Calculated properties

rhombohedral YScAl2O6 (space group R32, no. 155) by HSE06 (remark: doubtful: it includes the strain energy of another functional's geometry) => YAlO3–ScAlO3 mixing energy (R-3c endmembers as reference) 13.56 meV atom⁻¹